DFT results

formula	symmetry	system	theory	remark	result
AlAs2Ga2Sb	I-4m2	-	GW (G₀W₀@PBE)	-	calculated smallest direct gap 0.849 eV
AuIn3Sn4	C2/m	-	r²SCAN	-	density of states within about 0.2 eV of the Fermi level 0.442 states/eV per atom
Co2Cs2O7P2	Imm2	-	r²SCAN	-	net magnetic moment 0.00 μB/atom
AlCuSSe	Cc	-	r²SCAN	-	mean distance from the Cu site to its 4 nearest neighbours 2.366 Å
Ge2InScTe5	P3m1	-	LDA	doubtful	density of states within about 0.2 eV of the Fermi level 0.170 states/eV per atom
AlInO3	R3c	at 10 GPa	GGA-PBE	-	mean electron effective mass 0.30 m_e
Hf2ZrTiS8	P-42m	at 10 GPa	GW (G₀W₀@PBEsol)	-	calculated smallest direct gap 1.016 eV
ordered Zr0.25Ti0.75N	Cmmm	-	r²SCAN	-	volume 10.2 Å³/atom
ordered Ta0.25Nb0.75Bi	Pmm2	-	GGA-PBE	doubtful: it includes the strain energy of another functional's geometry	formation energy 0.35 eV/atom
AgNiZn	P-62m	-	SevenNet-0 (machine-learned potential)	-	shear modulus (Hill average) 17.74 GPa; Young's modulus (Hill average) 50.62 GPa; elastic constant C11 122.5 GPa; elastic constant C12 106.0 GPa; elastic constant C13 107.0 GPa; elastic constant C33 155.7 GPa
ordered Ge0.1Si0.9	I-4m2	-	GGA-PBEsol	-	volume 20.3 Å³/atom
K3SbTe4	R3c	under uniaxial strain of -2.4% in the [11-20] direction	HSE06@PBE	-	calculated smallest direct gap 1.036 eV